gas-phase dissociative ionization e⁻ + Al(MeCp)Me → AlMe + MeCp⁺ + 2 e⁻ by B2GP-PLYP-D3(BJ)//ωB97X-D3(BJ) (remark: not checked against measurements; a ground state's spin is unsure) => minimum energy thermochemically required for the reaction at 0 K 9.83 eV
the gas-phase dissociative electron attachment e⁻ + Al(SiH3)3 → Al(SiH3)2⁻ + SiH3 by PBE0-D3(BJ)//ωB97X-D3(BJ) (remark: not checked against measurements) => minimum energy thermochemically required for the reaction at 0 K 1.02 eV
H-terminated Si0.5Ge0.5(100)-(2×1) surface with one H per dimer atom, etch step (*Si)2(*SiH)GeH + H2O2(g) → (*Si)2GeH(OH) + *SiH(OH) (H2O2 breaking the Ge-Si dimer bond), initial first coordination shell of one Ge: H at 1.54 Å and Si at 2.40, 2.41, 2.44 Å, in-plane cell area 1.22 nm² by r²SCAN+rVV10 (remark: one random arrangement of the alloy) => difference in zero-point vibrational energy between the product and the separated reactants 0.06 eV
bond cleavage in gaseous InF2Cl⁻ yielding InF2⁻ and a neutral Cl atom by ωB97M-V//ωB97X-D3(BJ) (remark: not checked against measurements) => dissociation energy at 0 K 2.89 eV
cubic Ir (space group Fm-3m), exchange of a solute Ga atom with a neighboring Ir vacancy, jump vector (0, 0.5, 0.5) in fractional coordinates, jump length 2.72 Å by RPBE + a wind-force scattering model (remark: the same calculation in r2SCAN missed its lab check; its sign is often wrong in transition metals) => electron-wind coefficient K = Z*_wind ρ for current along the jump (negative for a push along the electron flow) 42 μΩ·cm
gas-phase dissociation Ge(NHMe)(NEtMe)⁺ → Ge(NHMe)⁺ + NEtMe by ωB97M-V//ωB97X-D3(BJ) (remark: not checked against measurements) => dissociation energy at 0 K 2.13 eV
thermal ALD of Al3Sc on Al/Sc-terminated Al3Sc(111) from ScCp2Cl, then AlCl3, then H2, doses: 10 Pa for 2 s then 100 Pa for 10 s then 100 Pa for 10 s, with 5 s purges by a mean-field microkinetic model on rev-vdW-DF2 (worse than guessing on published processes) (remark: this model missed its lab check; the model has no sink for the precursor's carbon, so any that stays limits growth; etching, with solid C favoured; that may be false, as this functional puts deposition too far uphill; the amount may depend on the film's assumed reach) => net Al GPC at 400 °C -11 atoms/nm², net Sc GPC at 400 °C -3.8 atoms/nm²
SrTiO3 in the perovskite structure with 1 La and 1 Al substituting for Sr and Ti, respectively, per 4 f.u., lowest-energy configuration found, (001) film under +3% biaxial strain, space group P1, pseudocubic axes with a ≤ b by PBEsol on r²SCAN+rVV10 geometries (remark: not checked against measurements; for one orientation of the dopants) => mean Z*_aa(O) -2.81 e, average Born effective charge of O along the b axis -2.79 e, average Born effective charge of O along the c axis -2.96 e
tetragonal NiZn by PBEsol + Boltzmann transport (remark: the same calculation in r2SCAN missed its lab check) => electron mean free path in the a direction at 295 K, as the ρλ product over the electron-phonon resistivity 27.2 nm, EMFP at 295 K, ∥ c (ρλ product / phonon-limited resistivity) 26.5 nm, current-weighted electron mean free path along the a axis at 295 K 28.8 nm, λ_e along c (current-weighted, T = 295 K) 28.3 nm
second saddle point on the path by which water, aided by H2SO4, cleaves the Si–O bond of the SiO2 model compound Si(OH)3-OSi(OH)3 in aqueous solution, 3 further explicit waters, etchant at 1 mol/L, its parts already together, associative path; at this point: H transfer by B3LYP-D4/C-PCM => Si–O distance to the leaving group 1.835 Å, modulus of the imaginary frequency ω_i 626 cm-1
one Pt atom on free-standing monolayer 1H-WSe2 with two neighbouring empty Se columns, where it lands, in a periodic sheet of 77 atoms by HSE06+rVV10 on r²SCAN+rVV10 geometries => highest occupied molecular orbital (HOMO) energy with respect to the vacuum on the atom's side of the sheet -5.49 eV, E_LUMO vs. vacuum level on the side with the atom -4.33 eV
low-density a-InGaZnO4 (ρ = 5.24 g/cm³), O atom (bonded to 1 In, 1 Ga and 1 Zn; to 1 In, 1 Ga and 2 Zn without the defect; 3.94 Å from the defect) at an O vacancy holding one H (charge -1; as H on metal; the missing O was bonded to 2 In and 1 Ga; nearest metals Ga at 1.8 Å, In at 2.2 Å, In at 2.5 Å, Ga at 3.2 Å and In at 3.5 Å) by LAK on r²SCAN geometries (remark: such values missed their lab check; a learned potential made the glass; metals trap two of the electrons, and in HSE06 such forms are almost never as stable as charge +1; includes a lasting rearrangement of the glass) => NQCC C_Q for ¹⁷O 3.58 MHz